[transition-state theory on rev-vdW-DF2//r2SCAN+rVV10 (no better than guessing on published processes)] pristine Cu(111) against hydroxylated m-ZrO₂(-111) carrying 4.5 μ-OH per nm², initial uptake of bis(cyclopentadienyl)dimethylhafnium with no inhibitor, precursor pressure at the surface 10 Pa (remark: this method missed its lab check on sticking probabilities; first steps on ideal surfaces, not a film's selectivity; the limits are for a further step that takes 1 s or no time; this approach missed its lab check on selectivity; uptake on Cu(111) may be too high): lower bound on log10 of the ratio of uptake rates, Cu(111) to ZrO₂, at 150 °C = -9.4, lower bound on log10 of the ratio of uptake rates, Cu(111) to ZrO₂, at 250 °C = -7.3, lower bound on log10 of the ratio of uptake rates, Cu(111) to ZrO₂, at 350 °C = -5.8, upper bound on log10 of the uptake-rate ratio, Cu(111) to ZrO₂, at 150 °C = -5.6, upper bound on log10 of the uptake-rate ratio, Cu(111) to ZrO₂, at 250 °C = -4.5